DFT results

When ScTi5 (space group P-62m) is calculated with DFT (r2SCAN), the optical reflectivity R at 450 nm is 58 %, the optical reflectivity R at 550 nm is 61 %, the optical reflectivity R at 633 nm is 59 % and the optical reflectivity R at 650 nm is 59 %.